DFT results

At the harmonic transition-state theory on r2SCAN+rVV10//rev-vdW-DF2 level, removal of the CH3C(O)CHC(CH2)O ligand from adsorbed Rh(CH3C(O)CHC(CH2)O) on Rh(100) to form Rh* + CH3C(O)CHC(CH2)O* (remark: the same calculation in rev-vdW-DF2 missed its lab check on barriers; the barrier may be too low, as DFT didn't follow the whole path; an earlier saddle may be higher) shows a base-10 logarithm of the forward reaction rate constant in s⁻¹ at 200 °C of 3.0, a base-10 logarithm of the forward reaction rate constant in s⁻¹ at 300 °C of 4.7, a base-10 logarithm of the forward reaction rate constant in s⁻¹ at 400 °C of 5.8 and a log10 of the backward rate constant in site⁻¹ s⁻¹ at 300 °C and unit coverages of 5.4. According to harmonic transition-state theory on r2SCAN+rVV10//rev-vdW-DF2, the reaction Ir(acac)(CO)2* + O* → Ir(acac)(CO)* + CO2* on Ir(100) (acac: acetylacetonate) (remark: the same calculation in rev-vdW-DF2 missed its lab check on barriers; only an estimate, as no saddle converged) has a log₁₀(k_1/s⁻¹), forward step, per site with θ = 1 for each adsorbed reactant, T = 200 °C of -0.1, a log₁₀(k_1/s⁻¹), forward step, per site with θ = 1 for each adsorbed reactant, T = 300 °C of 2.1, a log₁₀(k_1/s⁻¹), forward step, per site with θ = 1 for each adsorbed reactant, T = 400 °C of 3.6 and a log10 of the backward rate constant in site⁻¹ s⁻¹ at 300 °C and unit coverages of 3.3.